First-principles data

Task: estimate the r²SCAN+U result for W2CoLi2O8 (P-1) (calculated at 300 K).
Answer: κ_lat 5.0 W m-1 K-1, lattice thermal conductivity κl in the absence of isotopic disorder 5.1 W m-1 K-1, phonon thermal conductivity for a grain size of 100 nm 3.7 W m-1 K-1, lattice component of thermal diffusivity 1.7 mm²/s, CV/V 2.92 MJ/(m³ K) and mode-heat-capacity-weighted average anharmonic linewidth as a percentage of frequency 2.1

Task: estimate the r²SCAN result for CdSiAsP (Cc) (calculated at 300 K).
Answer: κ_lat 9.9 W m-1 K-1, lattice thermal conductivity κl in the absence of isotopic disorder 10 W m-1 K-1, phonon thermal conductivity for a grain size of 100 nm 3.2 W m-1 K-1, lattice component of thermal diffusivity 6.1 mm²/s, CV/V 1.62 MJ/(m³ K) and mode-heat-capacity-weighted average anharmonic linewidth as a percentage of frequency 0.92